Relaxed structures from a DFT study of these cases:
- the reaction Hf(tfac)2* + F* + Htfac(g) → Hf(tfac)3* + HF(g) (tfac = trifluoroacetylacetonate) at a top Hf atom (originally bonded to 6 F; already out on the surface, 6.3 Å from its lattice site) on fluorinated monoclinic HfO2(-111), with 18.3 F per nm²
- the reaction Hf(tfac)3* + F* → Hf vacancy + HfF(tfac)3(g) (tfac = trifluoroacetylacetonate) at a top Hf atom (originally bonded to 6 F; already out on the surface, 6.3 Å from its lattice site) on fluorinated monoclinic HfO2(-111), with 18.3 F per nm²
- the reaction Hf* + 4 F* → Hf vacancy + HfF4(g) at a top Hf atom (originally bonded to 6 F; already out on the surface, 6.3 Å from its lattice site) on fluorinated monoclinic HfO2(-111), with 18.3 F per nm²
- the reaction Hf* + 4 F* + 3 Htfac(g) → Hf vacancy + HfF(tfac)3(g) + 3 HF(g) (tfac = trifluoroacetylacetonate) at a top Hf atom (originally bonded to 6 F; already out on the surface, 6.3 Å from its lattice site) on fluorinated monoclinic HfO2(-111), with 18.3 F per nm²
- a top Hf atom (originally bonded to 6 F; already out on the surface, 6.3 Å from its lattice site) carrying 2 tfac (the surface has 2 F fewer; tfac = trifluoroacetylacetonate) on fluorinated monoclinic HfO2(-111), with 18.3 F per nm²
- a top Hf atom (originally bonded to 6 F; already out on the surface, 6.3 Å from its lattice site) carrying 3 tfac (the surface has 3 F fewer; tfac = trifluoroacetylacetonate) on fluorinated monoclinic HfO2(-111), with 18.3 F per nm²

They can include metastable forms and reference structures, such as a clean host or a free molecule. Learned potentials proposed many of the starting structures, and made any amorphous part.

A slab (C15F54H12Hf36O54), relaxed in r2SCAN+rVV10 with the first 48 atoms held:
171
Lattice="11.8704 0 0 -4.9449 11.0328 0 0 0 30" pbc="T T F"
F 9.338 1.95 6.002
F 3.736 5.632 6
F -1.868 9.308 6
F 6.496 1.331 6.55
F 0.893 5.012 6.549
F 7.156 8.689 6.55
F 2.478 2.904 6.79
F 8.741 6.584 6.793
F 3.136 10.257 6.793
F -0.059 2.375 6.91
F 6.208 6.051 6.912
F 0.603 9.726 6.913
F 7.902 3.656 7.112
F 2.297 7.333 7.113
F -3.308 11.009 7.113
F 10.588 0.273 7.436
F 4.982 3.952 7.436
F -0.624 7.63 7.437
O 4.238 0.622 7.831
Hf 9.644 2.478 7.787
O -1.368 4.301 7.831
Hf 4.039 6.155 7.787
O 4.898 7.978 7.832
Hf -1.566 9.832 7.787
Hf 6.326 0.195 8.047
Hf 0.721 3.875 8.045
Hf 6.986 7.552 8.046
Hf 3.796 2.488 8.232
Hf -1.809 6.166 8.234
Hf 4.457 9.844 8.233
F 8.348 0.873 8.5
F 2.743 4.551 8.499
F -2.862 8.229 8.502
Hf 0.484 0.349 8.714
Hf 6.749 4.027 8.713
Hf 1.143 7.705 8.713
F 1.806 2.053 8.871
O 5.873 2.157 8.941
F 8.072 5.729 8.873
O 0.267 5.835 8.941
F 2.467 9.407 8.875
O 6.533 9.512 8.942
O -0.677 2.062 9.205
O 5.588 5.74 9.205
O -0.017 9.419 9.206
O 8.494 3.226 9.455
O 2.889 6.904 9.455
O -2.716 10.583 9.456
O 3.787 2.896 10.178
O -1.813 6.575 10.174
O 4.481 10.278 10.176
O 6.601 0.198 10.466
O 0.964 3.81 10.463
O 7.284 7.558 10.507
O 0.225 0.263 10.809
O 6.485 3.931 10.808
O 0.855 7.637 10.807
Hf 5.499 1.967 11.049
Hf -0.099 5.641 11.081
Hf 6.161 9.318 11.102
Hf -0.299 2.292 11.248
O 4.889 7.765 11.242
O 4.199 0.433 11.268
O -1.388 4.07 11.342
Hf 5.965 5.984 11.303
Hf 0.367 9.671 11.306
Hf 8.528 3.494 11.531
O 4.039 5.344 11.513
Hf 2.916 7.125 11.51
Hf -2.671 10.838 11.514
O 9.627 1.689 11.576
O -1.582 9.046 11.569
Hf 8.361 0.102 11.726
Hf -2.857 7.462 11.749
Hf 2.72 3.829 11.756
O 7.996 5.534 12.044
O 2.42 9.219 11.979
O 1.732 1.841 12.105
O 1.654 5.584 12.116
O 7.206 1.888 12.304
O -3.969 9.289 12.356
O 4.513 2.915 12.621
O -1.171 6.505 12.63
O 5.135 10.218 12.652
F -0.281 2.426 13.36
O 5.879 6.123 13.4
O 0.451 10.035 13.358
O 3.416 7.457 13.535
O 8.678 3.626 13.636
O -2.259 11.01 13.648
O 2.42 3.655 13.891
O -3.219 7.293 13.871
O 3.108 11.022 13.906
F 0.796 7.49 14.01
Hf 2.157 9.055 14.054
Hf 1.456 1.657 14.201
Hf 7.661 5.371 14.158
F 0.094 4.979 14.277
O 0.207 0.051 14.487
Hf 7.711 2.043 14.472
Hf 4.524 3.269 14.522
F 6.121 8.63 14.462
F 5.6 1.325 14.584
Hf -1.123 6.771 14.59
Hf -3.505 9.3 14.585
Hf 5.175 10.599 14.64
O 6.449 3.707 14.701
F 9.738 1.528 14.963
Hf 4.733 6.914 15.023
O -1.451 8.726 14.981
Hf -0.662 10.603 15.097
O 3.971 5.04 15.29
F 3.811 9.106 15.325
F 3.335 1.806 15.358
F 9.395 5.466 15.419
Hf 1.789 5.036 15.483
F 0.923 2.883 15.721
F 6.629 6.141 15.747
F 1.123 9.568 15.724
F 2.586 6.93 15.83
F -2.632 10.675 15.99
F 0.16 6.296 16.195
F 7.866 8.539 16.249
F 7.571 1.808 16.362
F 5.526 10.214 16.599
F 4.676 0.224 16.863
F 5.056 7.683 16.864
F 2.032 4.507 17.268
F -1.923 6.825 17.833
H 0.338 8.161 17.991
H 1.568 1.618 18.233
H 0.915 9.835 18.238
O 3.285 9.109 18.383
Hf 5.424 9.175 18.536
O 7.073 10.616 18.549
H 3.124 0.816 18.605
H 8.416 2.372 18.628
C 0.944 8.819 18.619
F 4.689 4.486 18.744
O 7.172 7.989 18.704
C 2.346 8.311 18.692
O 9.551 0.146 18.799
H 10.076 2.926 18.821
C -3.566 10.616 18.836
C 2.075 0.904 18.882
C -2.605 6.954 19.002
C -3.48 8.211 18.956
C 2.572 6.995 19.129
C -2.857 9.429 19.106
F 8.558 5.843 19.172
C 9.249 2.417 19.329
H 1.736 6.327 19.266
H -1.802 9.474 19.331
C 3.852 6.574 19.422
O 4.906 7.269 19.408
H 0.511 8.776 19.622
C 9.708 1.038 19.668
C 4.104 5.108 19.79
H 2.021 1.289 19.906
F -1.682 7.02 19.977
F 2.978 4.44 20.078
H 8.992 3 20.212
O 5.626 9.474 20.586
F 4.926 4.998 20.836
C 10.305 0.777 20.931
C 5.713 10.537 21.294
H 10.411 1.578 21.646
F -4.327 9.814 22.58
C 6.281 10.262 22.686
F 5.565 9.324 23.314
F 11.246 0.323 23.46

A slab (C15F54H12Hf36O54), relaxed in r2SCAN+rVV10 with the first 48 atoms held:
171
Lattice="11.8704 0 0 -4.9449 11.0328 0 0 0 30" pbc="T T F"
F 9.338 1.95 6.002
F 3.736 5.632 6
F -1.868 9.308 6
F 6.496 1.331 6.55
F 0.893 5.012 6.549
F 7.156 8.689 6.55
F 2.478 2.904 6.79
F 8.741 6.584 6.793
F 3.136 10.257 6.793
F -0.059 2.375 6.91
F 6.208 6.051 6.912
F 0.603 9.726 6.913
F 7.902 3.656 7.112
F 2.297 7.333 7.113
F -3.308 11.009 7.113
F 10.588 0.273 7.436
F 4.982 3.952 7.436
F -0.624 7.63 7.437
O 4.238 0.622 7.831
Hf 9.644 2.478 7.787
O -1.368 4.301 7.831
Hf 4.039 6.155 7.787
O 4.898 7.978 7.832
Hf -1.566 9.832 7.787
Hf 6.326 0.195 8.047
Hf 0.721 3.875 8.045
Hf 6.986 7.552 8.046
Hf 3.796 2.488 8.232
Hf -1.809 6.166 8.234
Hf 4.457 9.844 8.233
F 8.348 0.873 8.5
F 2.743 4.551 8.499
F -2.862 8.229 8.502
Hf 0.484 0.349 8.714
Hf 6.749 4.027 8.713
Hf 1.143 7.705 8.713
F 1.806 2.053 8.871
O 5.873 2.157 8.941
F 8.072 5.729 8.873
O 0.267 5.835 8.941
F 2.467 9.407 8.875
O 6.533 9.512 8.942
O -0.677 2.062 9.205
O 5.588 5.74 9.205
O -0.017 9.419 9.206
O 8.494 3.226 9.455
O 2.889 6.904 9.455
O -2.716 10.583 9.456
O 3.792 2.899 10.188
O -1.789 6.583 10.175
O 4.481 10.298 10.165
O 6.595 0.197 10.486
O 1.012 3.867 10.52
O 7.264 7.551 10.483
O 0.214 0.266 10.796
O 6.478 3.943 10.815
O 0.883 7.617 10.822
Hf 5.476 1.996 11.117
Hf -0.095 5.658 11.137
Hf 6.147 9.32 11.083
Hf -0.266 2.312 11.244
O 4.856 7.776 11.227
O 4.198 0.417 11.291
O -1.38 4.089 11.289
Hf 5.973 5.995 11.296
Hf 0.38 9.673 11.281
Hf 8.541 3.505 11.519
O 4.026 5.349 11.537
Hf 2.928 7.128 11.499
Hf -2.679 10.852 11.49
O 9.665 1.698 11.604
O -1.574 9.058 11.563
Hf 8.373 0.128 11.718
Hf -2.828 7.453 11.727
Hf 2.782 3.768 11.812
O 8.013 5.539 12.007
O 2.459 9.218 11.993
O 1.741 1.827 12.056
O 7.236 1.91 12.28
O -3.964 9.28 12.267
O 1.644 5.586 12.352
O 5.114 10.193 12.644
O 4.471 2.82 12.706
O -1.155 6.544 12.656
F -0.227 2.622 13.329
O 5.952 6.322 13.341
O 0.481 9.983 13.322
O 8.72 3.667 13.609
O 3.279 7.373 13.577
O -2.337 10.968 13.735
O 8.055 0.047 13.899
O 2.389 3.645 13.941
O -3.268 7.315 13.865
Hf 7.635 5.379 14.107
Hf 2.19 9.13 14.062
Hf 1.423 1.736 14.239
F 0.821 7.478 14.228
O 0.217 0.07 14.29
Hf 7.714 2.117 14.448
Hf -3.535 9.316 14.416
O 6.43 3.76 14.503
F -0.021 5.138 14.507
F 6.226 8.688 14.456
Hf 5.226 10.726 14.612
F 5.67 1.3 14.667
Hf 1.987 5.611 14.701
Hf -1.263 6.845 14.715
Hf 4.492 3.335 14.797
O -1.533 8.857 14.845
F 9.769 1.626 14.89
O 4.06 5.255 14.989
Hf 4.843 7.082 15.02
Hf -0.634 10.668 14.969
F 3.941 9.171 15.2
F 3.289 1.626 15.268
F 9.239 5.506 15.469
F 6.631 6.2 15.735
F 1.174 9.795 15.708
F 0.707 2.211 15.925
F 2.759 7.167 15.904
F -3.827 9.17 16.289
F 7.682 2.039 16.353
F 1.768 4.745 16.362
F -0.398 6.864 16.425
F 5.698 10.335 16.513
F 4.828 3.072 16.659
F 5.166 7.912 16.815
F -1.078 10.72 16.81
H 6.512 0.453 17.705
H -0.206 3.435 18.025
H 9.955 2.894 18.107
H 7.5 4.424 18.116
H 8.551 5.883 18.061
O 3.606 10.013 18.244
H 0.873 9.98 18.306
Hf 5.599 9.296 18.524
O 10.513 0.532 18.625
C -0.941 2.86 18.592
C 7.752 5.371 18.595
C 1.442 10.868 18.594
C -0.497 1.44 18.746
C 6.557 6.262 18.711
O 6.776 7.513 18.749
H 5.155 4.623 18.768
C 5.275 5.694 18.823
F 1.852 6.453 18.776
O -4.322 9.851 18.987
C 0.859 1.175 19.072
C 4.191 6.499 19.127
C 2.773 10.442 19.097
H 1.539 1.997 19.24
F 2.803 4.548 19.188
O 4.179 7.759 19.209
C -3.66 10.918 19.227
H 5.818 0.377 19.342
F -1.687 9.59 19.263
C 2.836 5.862 19.461
H -1.02 3.319 19.582
H 8.12 5.15 19.602
F 3.48 0.669 19.721
C -2.283 10.641 19.827
O 5.261 9.703 20.514
C 3.028 10.522 20.489
F 2.574 6.014 20.77
C 4.21 10.155 21.082
F -2.422 10.371 21.139
H 2.238 10.893 21.122
C 4.387 10.293 22.594
F 10.322 0.127 22.857
F 4.716 9.114 23.132
F 3.281 10.735 23.205

A slab (C15F54H12Hf36O54), relaxed in r2SCAN+rVV10 with the first 48 atoms held:
171
Lattice="11.8704 0 0 -4.9449 11.0328 0 0 0 30" pbc="T T F"
F 9.338 1.95 6.002
F 3.736 5.632 6
F -1.868 9.308 6
F 6.496 1.331 6.55
F 0.893 5.012 6.549
F 7.156 8.689 6.55
F 2.478 2.904 6.79
F 8.741 6.584 6.793
F 3.136 10.257 6.793
F -0.059 2.375 6.91
F 6.208 6.051 6.912
F 0.603 9.726 6.913
F 7.902 3.656 7.112
F 2.297 7.333 7.113
F -3.308 11.009 7.113
F 10.588 0.273 7.436
F 4.982 3.952 7.436
F -0.624 7.63 7.437
O 4.238 0.622 7.831
Hf 9.644 2.478 7.787
O -1.368 4.301 7.831
Hf 4.039 6.155 7.787
O 4.898 7.978 7.832
Hf -1.566 9.832 7.787
Hf 6.326 0.195 8.047
Hf 0.721 3.875 8.045
Hf 6.986 7.552 8.046
Hf 3.796 2.488 8.232
Hf -1.809 6.166 8.234
Hf 4.457 9.844 8.233
F 8.348 0.873 8.5
F 2.743 4.551 8.499
F -2.862 8.229 8.502
Hf 0.484 0.349 8.714
Hf 6.749 4.027 8.713
Hf 1.143 7.705 8.713
F 1.806 2.053 8.871
O 5.873 2.157 8.941
F 8.072 5.729 8.873
O 0.267 5.835 8.941
F 2.467 9.407 8.875
O 6.533 9.512 8.942
O -0.677 2.062 9.205
O 5.588 5.74 9.205
O -0.017 9.419 9.206
O 8.494 3.226 9.455
O 2.889 6.904 9.455
O -2.716 10.583 9.456
O 3.788 2.913 10.191
O -1.792 6.562 10.175
O 4.482 10.303 10.159
O 6.587 0.21 10.473
O 1.006 3.864 10.522
O 7.272 7.552 10.473
O 0.211 0.26 10.803
O 6.482 3.944 10.813
O 0.872 7.608 10.819
Hf 5.461 2.003 11.114
Hf -0.076 5.646 11.115
Hf 6.154 9.317 11.071
O 4.867 7.774 11.178
O 4.199 0.421 11.266
Hf -0.269 2.303 11.258
O -1.376 4.084 11.319
Hf 5.963 5.989 11.284
Hf 0.362 9.678 11.304
Hf 8.543 3.5 11.524
O 4.028 5.36 11.539
Hf 2.924 7.14 11.5
O -1.579 9.038 11.546
Hf -2.678 10.853 11.499
O 9.651 1.693 11.603
Hf 8.342 0.125 11.688
Hf -2.852 7.459 11.71
Hf 2.77 3.78 11.835
O 8.004 5.539 12.021
O 2.406 9.241 11.972
O 1.752 1.831 12.059
O 7.223 1.911 12.29
O 1.665 5.59 12.345
O -3.969 9.261 12.299
O -1.173 6.538 12.632
O 5.079 10.174 12.612
O 4.469 2.858 12.71
F -0.229 2.524 13.337
O 5.942 6.293 13.347
O 0.448 10.001 13.376
O 3.436 7.545 13.5
O 8.698 3.664 13.631
O -2.274 10.909 13.602
O 8.046 0.024 13.884
O -3.24 7.327 13.852
O 2.336 3.621 13.973
F 0.847 7.445 13.982
Hf 7.647 5.383 14.119
Hf 2.187 9.138 14.071
O 0.193 0.029 14.156
Hf 1.456 1.634 14.244
F -0.094 4.971 14.315
F 6.184 8.677 14.41
Hf -3.518 9.344 14.449
Hf 7.672 2.097 14.452
Hf 5.206 10.706 14.53
O 6.426 3.765 14.563
Hf -1.216 6.82 14.603
F 5.652 1.301 14.652
Hf 4.471 3.367 14.788
Hf 1.805 5.514 14.837
F 9.745 1.592 14.887
Hf 4.806 7.077 14.946
O 3.949 5.295 14.96
O -1.505 8.772 14.995
Hf -0.682 10.638 15.085
F 3.335 1.64 15.215
F 3.957 9.211 15.333
F 9.3 5.555 15.471
F 6.582 6.172 15.723
F 2.639 7.229 15.744
F 1.158 9.649 15.736
F 0.667 2.178 15.891
F -2.844 10.71 15.911
F 0.132 6.554 16.092
F 7.654 1.846 16.349
F 7.757 8.55 16.257
F 5.963 10.293 16.399
F 1.824 4.588 16.489
F 4.712 3.213 16.684
F 4.477 0.026 16.938
O 5.04 7.665 17.136
F 8.106 4.314 17.826
H 2.516 6.167 17.974
H 2.661 7.925 18.043
Hf 6.711 9.112 18.028
H 0.777 2.686 18.057
C 4.529 6.889 18.086
O 7.392 7.012 18.29
C 3.079 6.994 18.414
F -0.442 8.647 18.381
O -3.105 9.135 18.534
O 4.741 9.844 18.524
O 0.14 0.073 18.56
C 6.72 6.021 18.64
H 2.321 10.69 18.699
H 8.254 1.086 18.819
C 5.325 5.988 18.764
C 1.111 0.815 18.943
C 7.555 4.772 18.957
C -2.3 9.997 18.996
C 0.824 2.268 19.067
C 2.383 0.299 19.217
C 7.967 0.174 19.356
H 4.856 5.225 19.367
C -0.944 9.391 19.37
H 3.174 0.955 19.543
H -0.153 2.418 19.527
F 6.818 3.79 19.491
H 2.958 6.923 19.496
H 1.598 2.789 19.627
C 4.244 10.383 19.554
F -0.037 10.317 19.708
F 8.541 5.061 19.812
O 6.537 8.741 20.085
H 7.481 0.443 20.291
F -1.112 8.585 20.436
C 4.812 10.194 20.838
C 5.874 9.337 21.002
H 4.345 10.638 21.703
C 6.365 8.969 22.402
F 7.664 9.265 22.531
F 6.22 7.651 22.606
F 5.695 9.612 23.368

A slab (C15F54H12Hf36O54), relaxed in r2SCAN+rVV10 with the first 48 atoms held:
171
Lattice="11.8704 0 0 -4.9449 11.0328 0 0 0 30" pbc="T T F"
F 9.338 1.95 6.002
F 3.736 5.632 6
F -1.868 9.308 6
F 6.496 1.331 6.55
F 0.893 5.012 6.549
F 7.156 8.689 6.55
F 2.478 2.904 6.79
F 8.741 6.584 6.793
F 3.136 10.257 6.793
F -0.059 2.375 6.91
F 6.208 6.051 6.912
F 0.603 9.726 6.913
F 7.902 3.656 7.112
F 2.297 7.333 7.113
F -3.308 11.009 7.113
F 10.588 0.273 7.436
F 4.982 3.952 7.436
F -0.624 7.63 7.437
O 4.238 0.622 7.831
Hf 9.644 2.478 7.787
O -1.368 4.301 7.831
Hf 4.039 6.155 7.787
O 4.898 7.978 7.832
Hf -1.566 9.832 7.787
Hf 6.326 0.195 8.047
Hf 0.721 3.875 8.045
Hf 6.986 7.552 8.046
Hf 3.796 2.488 8.232
Hf -1.809 6.166 8.234
Hf 4.457 9.844 8.233
F 8.348 0.873 8.5
F 2.743 4.551 8.499
F -2.862 8.229 8.502
Hf 0.484 0.349 8.714
Hf 6.749 4.027 8.713
Hf 1.143 7.705 8.713
F 1.806 2.053 8.871
O 5.873 2.157 8.941
F 8.072 5.729 8.873
O 0.267 5.835 8.941
F 2.467 9.407 8.875
O 6.533 9.512 8.942
O -0.677 2.062 9.205
O 5.588 5.74 9.205
O -0.017 9.419 9.206
O 8.494 3.226 9.455
O 2.889 6.904 9.455
O -2.716 10.583 9.456
O 3.793 2.909 10.187
O -1.795 6.571 10.179
O 4.482 10.3 10.159
O 6.596 0.198 10.48
O 1.006 3.872 10.523
O 7.268 7.553 10.484
O 0.209 0.261 10.803
O 6.482 3.946 10.813
O 0.877 7.612 10.822
Hf 5.471 1.999 11.113
Hf -0.102 5.656 11.13
Hf 6.161 9.316 11.071
O 4.859 7.778 11.203
O 4.205 0.42 11.258
Hf -0.264 2.308 11.26
O -1.384 4.083 11.298
Hf 5.965 5.993 11.289
Hf 0.364 9.675 11.308
Hf 8.542 3.502 11.523
O 4.021 5.361 11.54
Hf 2.925 7.143 11.49
Hf -2.676 10.861 11.5
O 9.661 1.69 11.625
O -1.573 9.045 11.552
Hf 8.347 0.121 11.693
Hf -2.834 7.459 11.735
Hf 2.778 3.766 11.813
O 8.002 5.543 12.019
O 2.423 9.224 12.003
O 1.751 1.841 12.051
O 7.23 1.908 12.288
O -3.962 9.269 12.297
O 1.646 5.59 12.358
O 5.067 10.155 12.607
O 4.487 2.854 12.7
O -1.171 6.531 12.66
F -0.185 2.635 13.332
O 5.94 6.313 13.349
O 0.455 10.001 13.377
O 3.33 7.411 13.548
O 8.702 3.67 13.618
O -2.276 10.947 13.588
O 8.049 0.028 13.894
O 2.397 3.652 13.947
O -3.258 7.341 13.872
O 0.173 0.085 14.094
Hf 7.65 5.391 14.112
F 0.799 7.469 14.102
Hf 2.174 9.131 14.095
Hf 1.451 1.664 14.255
Hf 7.684 2.107 14.448
F 6.196 8.699 14.399
Hf -3.533 9.381 14.439
F -0.04 5.114 14.488
Hf 5.205 10.733 14.51
O 6.442 3.774 14.565
Hf 1.947 5.61 14.646
F 5.66 1.318 14.651
Hf -1.263 6.851 14.7
Hf 4.493 3.369 14.788
F 9.759 1.623 14.856
O 4.025 5.305 15.019
Hf 4.839 7.095 14.978
O -1.556 8.845 14.964
Hf -0.692 10.669 15.068
F 3.339 1.661 15.206
F 3.985 9.189 15.282
F 9.248 5.527 15.481
F 6.601 6.197 15.727
F 1.168 9.724 15.74
F 2.629 7.278 15.781
F 0.675 2.234 15.893
F -2.932 10.804 15.874
F 7.681 1.859 16.346
F 7.757 8.601 16.261
F 1.761 4.799 16.363
F -0.271 6.85 16.358
F 5.953 10.325 16.368
F 4.72 3.182 16.682
F 4.407 0.016 16.933
O 5.061 7.666 17.141
F 8.122 4.345 17.895
H 2.587 6.14 17.874
Hf 6.715 9.189 18.028
H 1.17 2.94 18.124
C 4.579 6.889 18.108
H 2.689 7.875 18.129
O 7.448 7.112 18.316
C 3.126 6.922 18.418
O 0.052 0.183 18.51
O -3.123 9.306 18.548
O 4.717 9.863 18.486
F -0.458 8.838 18.597
H 8.118 1.025 18.708
C 6.804 6.113 18.692
H 2.245 10.586 18.657
C 5.41 6.044 18.815
C 0.992 0.97 18.87
H -0.396 2.587 18.864
C 0.675 2.422 18.952
C 7.665 4.887 19.033
C -2.361 10.205 19.018
C 2.276 0.503 19.185
C 7.875 0.126 19.284
H 4.965 5.285 19.442
H 3.036 1.195 19.512
H 2.983 6.738 19.483
C -1.013 9.654 19.489
C 4.184 10.392 19.504
F 6.967 3.948 19.688
F 8.713 5.226 19.785
F -0.137 10.625 19.785
H 1.055 2.847 19.882
O 6.532 8.849 20.085
H 7.385 0.409 20.212
F -1.218 8.944 20.618
C 4.742 10.241 20.797
C 5.836 9.432 20.986
H 4.247 10.677 21.65
C 6.333 9.112 22.395
F 7.611 9.487 22.531
F 6.263 7.791 22.618
F 5.618 9.73 23.345
